Relaxed structures from a DFT study of these cases:
- an N dangling bond (backed by three Ga) with Se in place of the N near the interface of Al2SiO5 on GaN(0001)
- an N dangling bond (backed by three Ga) near the interface of Al2SiO5 on GaN(0001)

They can include metastable forms and reference structures, such as a clean host or a free molecule. Learned potentials proposed many of the starting structures, and made any amorphous part.

A periodic cell (Al30Ga75H3N74O76SeSi15, charge +2), relaxed in r2SCAN:
274
Lattice="11.4785 0 0 -0.4415 11.47 0 0.5053 -0.5656 23.5528" pbc="T T T"
N 7.249 8.645 0.042
N 1.038 10.141 0.014
N 3.571 0.895 0.081
N 0.471 1.68 0.052
N 2.741 3.949 0.053
N 10.349 7.883 0.068
N 9.418 10.857 0.066
Ga 8.483 0.679 0.504
Ga 5.351 1.436 0.522
Ga 7.496 3.573 0.495
Ga 3.615 7.589 0.493
Ga 10.648 2.984 0.601
Ga 4.502 4.533 0.581
Ga 1.473 5.272 0.615
Ga 10.023 6.047 0.609
Ga 5.86 9.882 0.555
Ga 2.83 10.559 0.59
Ga 2.249 2.202 0.667
Ga 6.591 6.986 0.7
Ga 0.629 8.365 0.667
Ga 8.966 9.084 0.708
Ga -0.299 11.386 0.683
N 8.483 0.673 2.483
N 5.405 1.431 2.499
N 7.591 3.724 2.469
N 9.839 6.034 2.544
N 3.629 7.566 2.505
N 5.858 9.874 2.526
N 2.296 2.191 2.608
N 10.677 2.97 2.561
N 4.518 4.503 2.553
N 1.442 5.283 2.572
N 6.726 6.821 2.602
N 0.578 8.332 2.596
N 8.961 9.094 2.63
N 2.771 10.602 2.557
N -0.328 11.37 2.613
Ga 8.055 5.505 3.143
Ga 6.729 0.179 3.178
Ga 3.644 0.917 3.194
Ga 0.53 1.697 3.227
Ga 8.912 2.457 3.164
Ga 5.833 3.218 3.161
Ga 2.759 3.982 3.198
Ga 11.155 4.744 3.196
Ga 4.94 6.282 3.184
Ga 1.897 7.05 3.221
Ga 10.287 7.815 3.228
Ga 7.18 8.61 3.223
Ga 4.095 9.335 3.182
Ga 1.017 10.114 3.239
Ga 9.374 10.893 3.219
N 6.725 0.175 5.133
N 8.922 2.461 5.119
N 5.836 3.226 5.117
N 11.145 4.751 5.143
N 8.05 5.516 5.108
N 4.949 6.285 5.132
N 4.08 9.342 5.141
N 3.632 0.925 5.153
N 0.536 1.693 5.178
N 2.747 3.983 5.152
N 1.875 7.054 5.167
N 10.27 7.82 5.17
N 7.165 8.59 5.162
N 0.991 10.116 5.183
N 9.369 10.885 5.164
Ga 11.574 -0.088 5.825
Ga 8.485 0.687 5.792
Ga 5.393 1.449 5.777
Ga 2.306 2.203 5.807
Ga 10.685 2.971 5.784
Ga 7.598 3.734 5.763
Ga 4.51 4.504 5.778
Ga 1.431 5.266 5.793
Ga 9.815 6.028 5.767
Ga 6.714 6.795 5.767
Ga 3.641 7.563 5.8
Ga 0.557 8.334 5.82
Ga 8.931 9.098 5.8
Ga 5.833 9.864 5.796
Ga 2.756 10.615 5.819
N 8.493 0.686 7.738
N 5.385 1.454 7.722
N 10.694 2.969 7.734
N 7.599 3.728 7.714
N 4.498 4.503 7.727
N 1.432 5.266 7.738
N 9.825 6.028 7.708
N 6.703 6.792 7.717
N 3.641 7.551 7.737
N 8.927 9.089 7.748
N 5.831 9.862 7.742
N 11.562 -0.098 7.783
N 2.301 2.195 7.773
N 0.56 8.343 7.768
N 2.746 10.605 7.778
Ga 8.049 5.525 8.316
Ga 6.72 0.188 8.356
Ga 3.643 0.917 8.401
Ga 0.523 1.689 8.4
Ga 8.934 2.467 8.382
Ga 5.823 3.24 8.365
Ga 2.746 3.991 8.4
Ga 11.148 4.751 8.361
Ga 4.942 6.271 8.407
Ga 1.884 7.048 8.393
Ga 10.266 7.813 8.363
Ga 7.155 8.574 8.377
Ga 4.077 9.315 8.416
Ga 9.346 10.867 8.421
Ga 0.978 10.125 8.453
N 8.061 5.542 10.238
N 6.712 0.214 10.281
N 8.942 2.487 10.342
N 5.809 3.259 10.307
N 11.157 4.751 10.307
N 1.88 7.051 10.323
N 10.284 7.802 10.296
N 7.138 8.565 10.321
N 3.642 0.906 10.366
N 0.503 1.683 10.365
N 2.725 3.988 10.368
N 4.926 6.253 10.361
N 4.073 9.287 10.355
N 9.297 10.861 10.386
N 0.949 10.156 10.452
Ga 5.406 1.46 10.941
Ga 2.289 2.183 10.903
Ga 7.588 3.791 10.868
Ga 9.817 6.032 10.865
Ga 6.704 6.772 10.907
Ga 0.554 8.316 10.942
Ga 5.83 9.88 10.928
Ga 11.467 -0.074 11.046
Ga 8.437 0.713 10.982
Ga 10.696 3.001 10.98
Ga 4.487 4.498 11.045
Ga 1.421 5.296 10.97
Ga 8.905 9.029 11.011
Ga 2.783 10.575 11.029
Ga 3.623 7.527 11.113
H 9.081 8.782 12.507
O 5.928 10.337 12.65
O 7.569 3.829 12.713
O 9.779 5.677 12.707
O 6.821 6.397 12.689
O 5.472 1.824 12.796
O 2.263 1.954 12.772
O 0.827 8.166 12.764
O 3.154 10.315 12.793
O 11.036 0.359 12.893
O 8.33 1.064 12.86
O 11.124 3.15 12.877
O 4.122 4.138 12.893
O 1.168 5.461 12.86
O 3.521 7.098 12.887
Al 7.12 2.269 13.439
Al 0.593 1.741 13.499
Al 11.128 4.828 13.495
Al 8.182 5.435 13.528
Al 3.882 2.188 13.609
Al 2.102 6.695 13.79
Al 9.472 0.142 13.915
Si 6.376 10.049 14.142
O 8.064 10.069 14.087
Si 0.419 8.827 14.185
Al 6.294 7.004 14.299
O 1.122 10.293 14.326
Si 2.712 10.697 14.26
Si 4.204 4.743 14.422
O 3.746 0.717 14.628
O 5.873 8.61 14.638
O 10.382 8.841 14.577
O 8.064 7.004 14.663
O 5.507 5.542 14.841
O 8.78 4.453 14.864
Al 8.723 8.611 14.984
O 7.085 2.397 15.12
O 3.945 3.232 15.108
O 2.906 5.539 15.082
O 1.119 7.596 15.086
O 6.393 -0.311 15.209
O 0.876 1.685 15.154
O 11.208 5.244 15.266
O 9.768 0.719 15.492
O 3.298 10.099 15.697
Si 9.779 4.724 16.03
Al 5.014 0.002 16.151
Al 11.555 6.756 16.437
Al 0.999 0.757 16.542
O 8.435 9.203 16.543
Si 6.653 2.464 16.621
O 5.185 1.694 16.798
Al 3.458 2.514 16.794
O 10.127 3.344 16.838
O 1.796 3.507 16.947
Al 2.774 5.109 16.933
O 0.686 10.512 16.869
O 9.7 6.078 16.959
Al 9.443 1.231 17.07
O 2.687 0.911 17.163
O 6.637 3.903 17.32
Al 2.551 10.518 17.31
O 1.47 6.212 17.407
O 11.11 8.12 17.43
O 7.727 1.595 17.582
Al 0.243 3.219 17.673
O 3.922 6.624 17.665
O 3.968 3.972 17.753
O 6.762 6.895 17.771
O 11.371 1.39 17.887
O 4.216 10.758 17.885
Si 0.341 9.383 18.014
Si 8.247 9.65 18.045
O 9.514 -0.293 18.218
O 1.992 9.031 18.199
Al 8.5 6.715 18.258
Al 2.439 7.326 18.446
O 6.79 10.179 18.395
Si 5.346 6.913 18.505
Al 5.493 4.078 18.618
O 8.698 8.354 18.922
Al 5.261 9.971 19.041
O 11.374 4.151 19.097
Al 10.836 0.174 19.291
O 8.857 5.301 19.331
O 4.836 8.269 19.307
O 11.277 10.177 19.266
Al 7.542 1.957 19.413
O 9.214 2.575 19.403
O 5.464 5.617 19.541
O 5.94 2.671 19.599
Si 9.848 4.101 19.665
O 2.059 6.987 20.04
O 7.886 0.619 20.612
O 10.738 0.949 20.895
O 5.508 10.215 20.87
O 1.716 -0.344 21.296
O 1.55 2.579 21.289
O 7.57 2.858 21.281
O 10.26 3.724 21.251
O 2.39 4.721 21.307
O 9.473 7.305 21.317
O 6.345 7.449 21.328
O 3.024 9.24 21.271
Al 9.293 2.075 21.413
Al 4.647 8.54 21.434
O 0.347 8.62 21.435
O 8.102 9.753 21.368
O 4.494 1.865 21.474
Si 5.906 2.754 21.495
O 5.055 4.172 21.511
Al 5.462 5.89 21.487
O 0.388 6.016 21.521
Si 2.352 6.345 21.483
O 3.972 6.813 21.526
Si 6.93 10.818 21.492
Al 0.574 4.164 21.556
Al 0.869 1.053 21.735
Al 3.289 3.205 21.708
Al 7.954 8.056 21.658
Si 1.581 9.641 21.778
Si 10.955 7.327 21.857
H 4.08 0.437 22.608
H 9.909 10.222 22.598
Se 8.526 5.032 22.956
N 7.206 -0.369 23.277
N 9.419 1.859 23.36
N 6.218 2.619 23.416
N 2.322 6.514 23.396
N 4.666 8.776 23.439
N 11.745 4.139 23.513
N 5.49 5.751 23.541

A periodic cell (Al30Ga75H3N74O76SeSi15, charge +2), relaxed in r2SCAN:
274
Lattice="11.4785 0 0 -0.4415 11.47 0 0.5053 -0.5656 23.5528" pbc="T T T"
N 10.358 7.892 0.05
N 7.256 8.673 0.027
N 1.048 10.158 0.026
N 3.596 0.92 0.06
N 0.494 1.676 0.051
N 2.742 3.957 0.091
N 9.434 10.868 0.063
N 4.918 6.308 0.401
Ga 8.509 0.705 0.485
Ga 5.386 1.449 0.523
Ga 7.548 3.589 0.544
Ga 10.707 3.002 0.644
Ga 10.026 6.055 0.624
Ga 3.574 7.617 0.561
Ga 5.899 9.904 0.58
Ga 2.833 10.59 0.631
Ga 2.26 2.193 0.703
Ga 4.507 4.458 0.666
Ga 1.489 5.295 0.652
Ga 6.652 6.993 0.711
Ga 0.629 8.376 0.671
Ga 8.977 9.096 0.71
Ga -0.291 11.393 0.709
N 8.5 0.687 2.472
N 5.42 1.434 2.501
N 7.617 3.733 2.503
N 5.88 9.888 2.542
N 2.311 2.193 2.627
N 10.711 2.983 2.588
N 4.527 4.486 2.629
N 1.46 5.297 2.598
N 9.861 6.048 2.558
N 6.755 6.83 2.636
N 3.64 7.58 2.567
N 0.592 8.342 2.599
N 8.976 9.104 2.629
N 2.783 10.62 2.579
N -0.315 11.379 2.628
Ga 6.751 0.196 3.189
Ga 3.665 0.931 3.221
Ga 8.939 2.464 3.178
Ga 5.862 3.211 3.193
Ga 2.756 3.986 3.237
Ga 11.169 4.762 3.221
Ga 8.081 5.517 3.169
Ga 4.964 6.286 3.208
Ga 10.299 7.828 3.241
Ga 7.199 8.628 3.24
Ga 4.117 9.367 3.206
Ga 9.383 10.904 3.225
Ga 0.547 1.7 3.257
Ga 1.892 7.061 3.256
Ga 1.026 10.123 3.258
N 6.741 0.182 5.143
N 8.942 2.464 5.129
N 5.855 3.229 5.141
N 8.067 5.526 5.131
N 3.649 0.932 5.171
N 0.553 1.696 5.198
N 2.756 3.988 5.18
N 11.161 4.763 5.162
N 4.965 6.295 5.154
N 1.889 7.066 5.192
N 10.287 7.831 5.181
N 7.18 8.6 5.176
N 4.094 9.354 5.159
N 1.006 10.123 5.197
N 9.384 10.891 5.17
Ga 11.589 -0.086 5.841
Ga 8.503 0.692 5.802
Ga 5.41 1.452 5.796
Ga 2.323 2.204 5.83
Ga 10.703 2.978 5.794
Ga 7.62 3.738 5.775
Ga 4.528 4.508 5.79
Ga 1.444 5.274 5.813
Ga 9.834 6.039 5.784
Ga 6.731 6.801 5.781
Ga 3.66 7.573 5.82
Ga 0.57 8.348 5.842
Ga 8.95 9.105 5.811
Ga 5.849 9.872 5.811
Ga 2.769 10.623 5.839
N 8.506 0.687 7.746
N 5.393 1.458 7.736
N 10.706 2.976 7.739
N 7.612 3.734 7.722
N 4.512 4.511 7.733
N 9.838 6.039 7.724
N 6.716 6.8 7.728
N 11.578 -0.098 7.8
N 2.313 2.201 7.788
N 1.443 5.278 7.752
N 3.652 7.567 7.756
N 0.575 8.356 7.79
N 8.941 9.092 7.76
N 5.837 9.866 7.758
N 2.758 10.613 7.796
Ga 8.06 5.533 8.319
Ga 6.729 0.197 8.361
Ga 3.65 0.923 8.421
Ga 0.53 1.695 8.403
Ga 8.945 2.474 8.38
Ga 5.832 3.246 8.367
Ga 2.759 4.003 8.399
Ga 11.158 4.757 8.365
Ga 4.952 6.281 8.409
Ga 1.895 7.059 8.407
Ga 10.282 7.823 8.377
Ga 7.165 8.582 8.379
Ga 4.079 9.329 8.448
Ga 9.359 10.871 8.429
Ga 0.999 10.136 8.487
N 8.071 5.545 10.241
N 6.714 0.221 10.282
N 8.948 2.488 10.336
N 5.814 3.26 10.306
N 11.165 4.751 10.309
N 1.894 7.057 10.335
N 10.308 7.808 10.318
N 7.149 8.571 10.324
N 3.639 0.917 10.383
N 0.502 1.687 10.361
N 2.738 4.003 10.359
N 4.936 6.263 10.36
N 4.071 9.303 10.396
N 9.309 10.856 10.398
N 0.979 10.164 10.497
Ga 5.403 1.464 10.945
Ga 2.284 2.204 10.889
Ga 7.594 3.788 10.854
Ga 9.828 6.031 10.862
Ga 6.713 6.775 10.897
Ga 5.842 9.886 10.926
Ga 8.444 0.714 10.971
Ga 10.697 3.001 10.977
Ga 4.5 4.506 11.034
Ga 1.431 5.298 10.96
Ga 0.583 8.321 10.971
Ga 8.915 9.028 11.006
Ga 11.483 -0.07 11.052
Ga 3.638 7.525 11.124
Ga 2.811 10.6 11.121
H 9.071 8.716 12.499
O 5.966 10.344 12.642
O 7.553 3.818 12.698
O 9.774 5.661 12.702
O 6.811 6.397 12.678
O 8.341 1.067 12.839
O 5.447 1.807 12.804
O 2.222 2.074 12.752
O 1.159 5.466 12.846
O 0.928 8.184 12.793
O 11.063 0.352 12.895
O 11.091 3.145 12.879
O 4.15 4.16 12.884
O 3.541 7.091 12.898
O 3.277 10.506 12.893
Al 7.107 2.251 13.415
Al 0.594 1.757 13.501
Al 11.13 4.82 13.475
Al 8.166 5.429 13.493
Al 3.858 2.245 13.59
Al 2.103 6.688 13.777
Al 9.487 0.148 13.89
O 8.097 10.064 14.029
Si 6.409 10.058 14.13
Si 0.51 8.84 14.221
Al 6.333 7.036 14.289
Si 4.244 4.777 14.409
O 1.295 10.235 14.44
Si 2.83 10.831 14.387
O 10.453 8.933 14.524
O 8.114 7.038 14.6
O 5.892 8.63 14.649
O 3.435 0.934 14.693
O 5.516 5.607 14.845
O 8.666 4.474 14.875
Al 8.799 8.628 14.895
O 2.889 5.499 15.035
O 7.117 2.329 15.093
O 4.075 3.267 15.107
O 1.098 7.546 15.111
O 6.452 -0.315 15.215
O 0.71 1.651 15.175
O 11.154 5.202 15.252
O 9.691 0.665 15.495
O 3.5 10.277 15.834
Si 9.712 4.711 15.997
Al 0.95 0.717 16.545
Al 11.526 6.713 16.454
O 8.519 9.173 16.477
Al 3.494 2.345 16.648
Si 6.624 2.403 16.568
Al 5.521 -0.344 16.657
O 5.237 1.509 16.836
O 10.037 3.296 16.776
O 1.727 3.454 16.8
Al 2.706 4.994 16.857
O 9.672 6.066 16.936
O 0.667 10.48 16.872
Al 9.425 1.331 17.019
O 6.524 3.869 17.183
O 2.584 0.915 17.268
O 1.441 6.138 17.401
Al 2.563 10.593 17.371
O 3.872 6.571 17.471
O 6.751 6.8 17.533
O 11.085 8.069 17.485
O 7.72 1.632 17.582
Al 11.676 3.188 17.561
O 3.88 3.828 17.711
O 11.259 1.358 17.859
Si 8.102 9.695 17.896
O 6.504 10.189 17.889
Si 0.33 9.358 18.014
O 9.35 -0.306 18.233
Al 8.442 6.744 18.175
Si 5.316 6.878 18.213
O 1.979 9.003 18.184
O 4.122 10.764 18.202
Al 2.44 7.281 18.375
Al 5.426 4.003 18.498
O 11.319 4.178 18.939
O 8.372 8.416 18.881
O 4.903 8.174 19.098
Al 5.283 9.874 19.128
O 11.213 10.172 19.241
Al 10.723 0.138 19.26
O 8.82 5.341 19.294
O 5.384 5.598 19.305
Al 7.541 1.928 19.436
O 9.201 2.603 19.425
Si 9.838 4.141 19.589
O 6.089 2.9 19.682
O 2.227 6.926 20.009
O 7.423 0.373 20.247
O 10.694 0.931 20.891
O 5.495 10.003 20.929
Al 5.563 6.008 21.014
O 10.32 3.814 21.186
O 1.764 -0.341 21.286
O 1.467 2.58 21.315
O 2.455 4.708 21.331
O 9.517 7.351 21.262
O 6.404 7.493 21.294
O 3.031 9.157 21.325
O 7.687 2.508 21.371
O 0.378 8.633 21.413
O 8.135 9.826 21.363
O 4.557 2.225 21.459
Al 9.454 2.216 21.487
O 0.458 6.052 21.49
Si 2.425 6.343 21.492
Si 6.875 10.801 21.461
Si 6.069 2.91 21.57
Al 0.577 4.218 21.612
O 4.085 6.755 21.587
Al 8.009 8.115 21.643
Al 4.648 8.519 21.632
Al 0.839 1.012 21.739
O 5.817 4.507 21.732
Al 3.128 3.141 21.792
Si 10.986 7.343 21.846
Si 1.599 9.641 21.799
H 4.069 0.4 22.592
H 9.932 10.229 22.596
Se 8.537 5.048 22.989
N 7.211 -0.34 23.241
N 9.498 1.901 23.398
N 2.337 6.538 23.391
N 6.267 2.643 23.472
N 11.771 4.168 23.529
N 4.673 8.787 23.529

A periodic cell (Al30Ga75H3N74O76SeSi15, charge +3, net moment 1 μB), relaxed in r2SCAN:
274
Lattice="11.4785 0 0 -0.4415 11.47 0 0.5053 -0.5656 23.5528" pbc="T T T"
N 0.485 1.668 0.04
N 4.994 6.304 0.001
N 1.043 10.136 0.012
N 3.583 0.881 0.089
N 2.747 3.942 0.056
N 10.346 7.88 0.056
N 7.261 8.638 0.067
N 9.428 10.853 0.075
Ga 8.501 0.682 0.504
Ga 5.36 1.427 0.532
Ga 7.506 3.563 0.508
Ga 3.62 7.57 0.533
Ga 10.679 2.977 0.618
Ga 4.511 4.518 0.59
Ga 1.488 5.269 0.627
Ga 10.029 6.048 0.616
Ga 5.877 9.878 0.583
Ga 2.832 10.551 0.609
Ga 2.261 2.192 0.67
Ga 6.595 6.98 0.724
Ga 0.632 8.358 0.667
Ga 8.978 9.084 0.729
Ga -0.289 11.382 0.691
N 8.491 0.674 2.487
N 5.413 1.427 2.506
N 7.599 3.723 2.475
N 3.634 7.561 2.527
N 5.867 9.873 2.548
N 2.303 2.189 2.611
N 10.69 2.97 2.571
N 4.525 4.498 2.561
N 1.449 5.284 2.581
N 9.844 6.038 2.55
N 6.731 6.822 2.624
N 0.579 8.331 2.6
N 2.775 10.599 2.571
N -0.322 11.37 2.623
N 8.968 9.094 2.65
Ga 8.062 5.504 3.148
Ga 6.736 0.182 3.186
Ga 3.649 0.916 3.197
Ga 0.541 1.696 3.232
Ga 8.921 2.459 3.164
Ga 5.839 3.216 3.164
Ga 2.765 3.98 3.2
Ga 11.162 4.747 3.199
Ga 4.944 6.276 3.194
Ga 1.898 7.051 3.231
Ga 10.293 7.816 3.242
Ga 7.187 8.61 3.241
Ga 4.099 9.335 3.193
Ga 1.02 10.111 3.244
Ga 9.38 10.895 3.228
N 6.729 0.177 5.146
N 8.928 2.463 5.124
N 5.841 3.226 5.123
N 11.15 4.756 5.149
N 8.058 5.516 5.118
N 4.953 6.287 5.143
N 3.637 0.926 5.16
N 0.544 1.696 5.186
N 2.752 3.985 5.157
N 1.879 7.058 5.18
N 10.276 7.824 5.197
N 7.173 8.595 5.194
N 4.083 9.344 5.155
N 0.998 10.115 5.194
N 9.376 10.886 5.189
Ga 11.592 -0.085 5.816
Ga 8.486 0.695 5.784
Ga 5.396 1.453 5.777
Ga 2.317 2.206 5.804
Ga 10.693 2.974 5.775
Ga 7.603 3.734 5.758
Ga 4.516 4.503 5.771
Ga 1.439 5.266 5.787
Ga 9.823 6.024 5.766
Ga 6.718 6.786 5.756
Ga 3.65 7.563 5.801
Ga 0.571 8.337 5.826
Ga 8.941 9.098 5.809
Ga 5.832 9.87 5.795
Ga 2.764 10.618 5.818
N 8.485 0.701 7.747
N 5.383 1.458 7.732
N 10.695 2.977 7.733
N 7.598 3.736 7.718
N 4.504 4.508 7.725
N 1.434 5.272 7.738
N 9.829 6.032 7.726
N 6.703 6.786 7.719
N 3.647 7.559 7.748
N 11.581 -0.088 7.792
N 2.309 2.203 7.778
N 0.572 8.354 7.797
N 8.933 9.096 7.818
N 5.817 9.872 7.76
N 2.746 10.613 7.788
Ga 8.048 5.527 8.311
Ga 10.3 7.794 8.338
Ga 7.113 8.563 8.317
Ga 6.708 0.201 8.352
Ga 3.639 0.922 8.406
Ga 0.531 1.71 8.383
Ga 8.935 2.489 8.366
Ga 5.818 3.246 8.356
Ga 2.753 4.004 8.382
Ga 11.158 4.753 8.353
Ga 4.938 6.27 8.399
Ga 1.897 7.045 8.389
Ga 4.053 9.323 8.424
Ga 9.364 10.924 8.361
Ga 0.996 10.14 8.468
N 8.063 5.547 10.243
N 6.699 0.218 10.295
N 8.943 2.498 10.337
N 5.804 3.263 10.308
N 11.159 4.764 10.309
N 1.889 7.05 10.322
N 7.122 8.562 10.327
N 3.63 0.913 10.383
N 0.498 1.702 10.352
N 2.735 4.01 10.353
N 4.934 6.258 10.363
N 10.291 7.817 10.376
N 4.053 9.292 10.383
N 9.312 10.899 10.413
Ga 8.91 9.067 10.541
N 0.973 10.173 10.494
Ga 5.384 1.478 10.939
Ga 2.286 2.214 10.873
Ga 7.58 3.788 10.85
Ga 9.813 6.009 10.875
Ga 6.699 6.749 10.907
Ga 5.797 9.893 10.882
Ga 11.512 -0.044 11.045
Ga 8.417 0.751 10.96
Ga 10.697 3.012 10.973
Ga 4.487 4.502 11.043
Ga 1.429 5.296 10.964
Ga 0.61 8.329 10.955
Ga 3.632 7.513 11.121
Ga 2.811 10.598 11.12
O 6.094 10.18 12.631
O 2.224 2.109 12.735
O 7.544 3.822 12.7
O 9.776 5.684 12.722
O 6.862 6.448 12.702
O 5.447 1.783 12.81
O 0.983 8.157 12.75
O 11.076 0.396 12.891
O 8.315 1.061 12.851
O 11.079 3.16 12.881
O 4.161 4.141 12.909
O 1.179 5.446 12.862
O 3.578 7.066 12.896
H 8.043 9.768 12.943
O 3.34 10.429 12.885
Al 7.081 2.267 13.44
Al 0.626 1.803 13.502
Al 11.134 4.831 13.493
Al 8.171 5.401 13.505
Al 3.853 2.239 13.598
Al 2.152 6.649 13.787
Al 9.548 0.296 13.89
O 8.159 9.982 13.885
Si 0.534 8.797 14.165
Si 6.28 9.994 14.178
Al 6.332 6.998 14.332
O 10.443 8.86 14.348
Si 4.264 4.741 14.445
O 1.291 10.202 14.389
Si 2.828 10.797 14.357
O 3.402 0.895 14.621
O 8.11 7.03 14.659
O 5.84 8.579 14.726
O 5.572 5.537 14.848
O 8.705 4.459 14.878
Al 8.891 8.537 14.992
O 7.071 2.382 15.116
O 4.064 3.237 15.137
O 2.945 5.512 15.084
O 1.117 7.523 15.071
O 6.488 -0.326 15.219
O 0.685 1.68 15.175
O 11.164 5.215 15.27
O 9.622 0.688 15.511
O 3.516 10.279 15.807
Si 9.724 4.712 16.027
O 8.418 9.411 16.342
Al 0.088 6.703 16.434
Al 0.995 0.781 16.556
Si 6.627 2.438 16.614
Al 5.529 -0.312 16.679
Al 3.525 2.397 16.741
O 5.246 1.518 16.837
O 10.065 3.304 16.804
O 0.694 10.533 16.826
O 1.759 3.478 16.863
Al 2.754 5.028 16.942
O 9.657 6.066 16.957
Al 9.447 1.353 17.061
O 2.627 0.938 17.261
O 6.541 3.88 17.284
O 11.054 8.147 17.28
Al 2.567 10.599 17.342
O 1.459 6.175 17.41
O 7.725 1.626 17.586
Al 11.701 3.207 17.619
O 3.9 6.536 17.644
O 6.725 6.806 17.671
O 3.92 3.855 17.775
O 11.294 1.374 17.869
Si 0.323 9.375 17.926
Si 8.114 9.754 17.858
O 6.509 10.234 17.933
O 1.962 9.001 18.118
O 9.374 -0.269 18.222
Al 8.43 6.711 18.235
O 4.116 10.75 18.181
Al 2.443 7.305 18.426
Si 5.334 6.83 18.456
Al 5.447 4.021 18.63
O 8.475 8.444 18.738
O 11.332 4.191 18.99
Al 5.263 9.881 19.141
O 4.876 8.191 19.24
O 11.198 10.136 19.177
Al 10.75 0.127 19.278
O 8.83 5.325 19.329
Al 7.548 1.932 19.443
O 9.21 2.595 19.407
O 5.464 5.572 19.525
O 5.965 2.675 19.632
Si 9.846 4.13 19.632
O 2.089 6.983 20.031
O 7.704 0.455 20.424
O 10.714 0.937 20.882
O 5.543 10.07 20.907
O 10.304 3.765 21.214
O 1.703 -0.369 21.256
O 1.544 2.575 21.291
O 7.609 2.693 21.305
O 2.409 4.713 21.309
O 9.487 7.324 21.265
O 6.365 7.416 21.346
O 3.044 9.219 21.291
O 0.36 8.615 21.419
O 8.131 9.73 21.381
O 4.5 1.845 21.483
Al 9.384 2.159 21.45
Si 5.925 2.711 21.514
O 5.098 4.147 21.527
Al 5.48 5.864 21.492
O 0.412 6.02 21.518
Si 2.363 6.34 21.481
O 3.989 6.788 21.53
Al 4.65 8.497 21.536
Si 6.937 10.776 21.5
Al 0.604 4.171 21.594
Al 0.874 1.034 21.718
Al 3.3 3.188 21.715
Al 7.965 8.035 21.707
Si 10.961 7.328 21.845
Si 1.592 9.631 21.776
H 4.091 0.422 22.617
H 9.919 10.208 22.608
Se 8.519 5.027 22.96
N 7.22 -0.372 23.271
N 9.453 1.871 23.371
N 6.23 2.609 23.426
N 2.333 6.51 23.401
N 11.752 4.14 23.525
N 4.676 8.759 23.484
